Computed values

cubic gallium arsenide (F-43m, No. 216), C_As at the As core of the perfect 60° dislocation, Burgers vector 1/2⟨110⟩, line along ⟨110⟩, glide plane (111), core structure: glide set, with a 5/7 ring and a single period, one defect per 16.0 Å of line by r2SCAN (remark: not checked against measurements; includes the potential of a charged line, which depends on the cell) => charge transition level ε(+1/-1) at the dislocation core, relative to the bulk VBM 0.38 eV